DFT results

When a Si interstitial defect (Si_i) in ceria (CeO2) is calculated with r2SCAN with HSE06 band edges + a polaron self-interaction correction (remark: a lower state may be missing; an unsure finite-size correction; such peaks were too low in GaN), the emission peak if radiative (hole capture at charge +3) is 2.34 eV.
When a Zn atom (bonded to 4 O at 1.88 to 2.09 Å) in a-InGaZnO4 model prepared by cooling at 270 K/ps (no defects, quench #2) is calculated with LAK on r2SCAN geometries (remark: such values missed their lab check; a learned potential made the glass), the quadrupole coupling C_Q of ⁶⁷Zn is -27.9 MHz.
When Ir-for-Hf substitution in amorphous Hf41Si11N48 (averaged over sites) is calculated with PBEsol on r2SCAN geometries (remark: not checked against measurements; a learned potential made the glass; some hops don't start from their lowest state; sites were chosen for an easy hop of the host's atom), the barrier to hop into a neighbouring Hf vacancy is 0.99 eV.
We ran PBE0-D3(BJ)//ωB97X-D3(BJ) on H-atom loss on electron ionization of gaseous NH2OH (products: HONH⁺ + H + 2 e⁻) (parent molecule: hydroxylamine) and found that its thermochemical threshold energy at 0 K is 13.08 eV.
When wurtzite ZnO alloyed with Sr at 8.33% of the cation sites (no applied stress, one SQS realization with cell contents Zn44Sr4O48) is calculated with HSE06 (remark: not checked against measurements), the static permittivity perpendicular to c (at fixed strain) is 8.36 and the static permittivity along c (at fixed strain) is 9.43.
We ran transition-state theory on optB88-vdW//r2SCAN+rVV10 on tetrakis(dimethylamido)hafnium adsorbed on a full inhibitor layer of bis(dimethylamino)dimethylsilane (bound by SiMe2(NMe2)2 + H* → SiC4H12N* + C2H7N; 2.1 per nm²), less one molecule per cell, on amorphous SiO2 with 4.1 OH/nm² (1.45 nm² periodic slab model) (remark: not checked against measurements; one patch of a glass that a learned potential made; the reference layer relaxed to a lower form; the slab has a lower form; with estimated vibrations) and found that its Arrhenius activation energy of molecular desorption (250 °C) is 1.01 eV, its log10 of the rate constant of molecular desorption in s⁻¹ (150 °C) is 7.0, its log10 of the rate constant of molecular desorption in s⁻¹ (250 °C) is 9.3 and its log10 of the rate constant of molecular desorption in s⁻¹ (350 °C) is 10.9.
We ran PBEsol on the Σ79 (11 1 6)[11-2] symmetric tilt grain boundary in bcc Ta (remark: not checked against measurements) and found that its work of separation is 4.08 J/m².
When the reaction Ta(NMe2)5 → Ta(NMe2)4* + NMe2* (Ta(NMe2)5 = pentakis(dimethylamido)tantalum) at a full inhibitor layer of acetylacetone (enol) (bound by Hacac → C5H7O2* + ½ H2; 2.5 per nm²), less one molecule per cell, on bare Ru(0001) slab (in-plane cell area 1.57 nm², pressure of the gas 10 Pa) is calculated with transition-state theory on rev-vdW-DF2//r2SCAN+rVV10 (remark: not checked against measurements; with estimated vibrations), the log10 of the rate constant of the reaction from the adsorbed state in s⁻¹ (250 °C) is -15.1.